First-principles data

We ran ωB97X-D3(BJ) on the gas-phase oxidative addition Ir(EtCp)(CO) + HCl → IrH(EtCp)Cl(CO) and found that its Cl···H separation in the product after cleavage of this bond is 2.67 Å, its BO_Mayer(Cl–H) of the broken bond in the product is 0.00, its distance between the newly bonded Ir and Cl atoms in the product is 2.35 Å, its MBO(Ir–Cl) for the new bond in the product is 0.76, its distance between the newly bonded Ir and H atoms in the product is 1.58 Å and its MBO(Ir–H) for the new bond in the product is 0.87.